WCuAl (Fmmm) | SevenNet-0 (machine-learned potential) (remark: doubtful: it relaxed to a cell whose proportions differ from the given one's by over 8%) | shear modulus (Hill average): 37.33 GPa | Young's modulus (Hill average): 105.1 GPa | Poisson's ratio (Hill average): 0.408 | longitudinal speed of sound in a polycrystal: 4.829 km/s | transverse speed of sound in a polycrystal: 1.903 km/s | elastic Debye temperature: 261.9 K